SrVMoO6 (space group P1), T = 600 K by r2SCAN+U => median group speed of heat-carrying modes in the direction of best heat conduction 2.3 km s⁻¹, median phonon lifetime (heat-carrying modes, κ_max direction) 2.5 ps
HfMoO4 (space group C2/m), T = 600 K by r2SCAN+U => median speed of heat-carrying phonons along the lowest-κ direction 2.6 km s⁻¹, median phonon lifetime (heat-carrying modes, minimum-κ direction) 7.4 ps
alpha-GaO(OH), T = 300 K by r2SCAN => median speed of heat-carrying phonons along the lowest-κ direction 2.8 km s⁻¹, median phonon lifetime (heat-carrying modes, minimum-κ direction) 13 ps
Y2TeSe2 (space group Immm), T = 300 K by r2SCAN+rVV10 => median group speed of heat-carrying modes in the direction of best heat conduction 2.2 km s⁻¹, median phonon lifetime (heat-carrying modes, κ_max direction) 5.3 ps